DFT results

formula  system  method  remark  result
amorphous In-Ga-Zn oxide (In:Ga:Zn = 3:1:1)  In atom (bonded to 4 O and 1 H; to 6 O without the defect; 1.86 Å from the defect) at interstitial H (charge -1; as H on metal; nearest metals Zn at 1.6 Å, In at 1.9 Å, In at 3.0 Å, In at 3.4 Å and In at 3.5 Å)  r²SCAN  not checked against measurements; a learned potential made the glass; usually not the lowest form at this charge; without the cell's charged background, about 0.2 eV higher per unit of positive charge; with the core hole its sign may differ  initial-state In 1s core-level binding energy shift relative to the In average in the defect-free film 0.40 eV; In 1s BE shift (initial state only, same atom, defective minus pristine) 0.07 eV
a-HfO2-coated a-In3GaZn2O8  O atom (bonded to 4 Hf at 2.21 to 2.32 Å; 2.9 Å from the defect's centre; 3.2 Å into the amorphous HfO2 from the interface) at an O vacancy (charge +2; 0.4 Å into the amorphous HfO2 from the interface) in a stack  PBEsol ΔSCF on HSE06 geometries  atoms' shifts narrowly missed their lab check; one small model of the interface; includes a wider rearrangement of the stack; atoms move off their sites  O 1s chemical shift from the average binding energy in the bulk-like region of the amorphous HfO2 in the absence of the defect 0.22 eV; O 1s core-level shift in the initial-state approximation, relative to the average for atoms inside the amorphous HfO2 in the absence of the defect 0.39 eV; core-hole relaxation contribution to the O 1s chemical shift vs. the defect-free a-HfO2 interior average -0.17 eV